First-principles data

| formula | space group | system | method | remark | net magnetic moment μ [μ_B/atom] |
|---|---|---|---|---|---|
| FePd2Au | P4/mmm | - | DFT-PBEsol | - | 0.91 |
| Co2PtNi3Al6 | - | (100) slab, approximately 12 Å in thickness, {102}-oriented in the parent tetragonal frame, copper in place of the outermost cobalt | DFT-HSE06 | - | 0.12 |
| Hf6MnAs2 | P-62m | - | DFT-r2SCAN | - | 0.22 |
| RbMgCrBr6 | - | (11-20) film, about 10 Å thick | DFT-HSE06 | - | 0.33 |
| WRu5 | - | (10-10) slab, ~8 Å slab cut parallel to {11-20} of the hexagonal parent structure, with Co occupying the outermost Ru sites | DFT-HSE06 | - | 0.76 |
| RhCoNi2Ag2 | P1 | - | DFT-r2SCAN | doubtful: it relaxed to a cell whose proportions differ from the given one's by over 8% | 0.72 |
| Fe4PtNi (110) | Pmmm | 6.2 Å thick | DFT-r2SCAN | doubtful | 2.23 |
| IrCo3Ni2 | P3m1 | (11-20) surface, 3.8 Å film | PBEsol+SOC | - | 1.27 |
| MnFe2Ga | Immm | (010) surface, 4.0 Å film | HISS | - | 2.49 |
| LiFeCl4 | I-4 | (100) surface, 8.4 Å film | DFT-PBEsol | - | 0.83 |
| Fe4CoPdNi2 | I4mm | (100) surface, 3.6 Å film | DFT-PBEsol | - | 1.89 |
| W3Fe4Ga | Pmmm | - | DFT-PBEsol | doubtful | 0.49 |
| TiFeCoSn (110) | F-43m | 4.2 Å thick | PBEsol+SOC | doubtful | 0.33 |
| Ti3Co2Cu | - | (110) slab, approximately 8 Å thick, with Ir on the outermost Co sites | DFT-r2SCAN | - | 0.17 |
| Y3Co2Ni | P4/mmm | (110) surface, 9.4 Å film | DFT-r2SCAN | - | 0.21 |
| CaMnOS | Cmc21 | - | DFT-HSE06 | not the ground state | 1.25 |